Calculated properties

The etch step (*O)3Si(CH3) + HF(g) + H2O(g) → (*O)2SiF(CH3) + *OH + H2O(g) (HF breaking the Si-O back bond, with H2O as the proton's relay) on α-cristobalite SiO2(101) with 4.9 × 10¹⁴ Si-CH3 cm⁻² (1.63 nm² cell) was studied in r²SCAN+rVV10, where its computed HOMO–LUMO gap of the thin slab before the step, including surface states equals 6.68 eV and its computed thin-slab band gap including surface states after the reaction step and removal of any gaseous product equals 6.57 eV.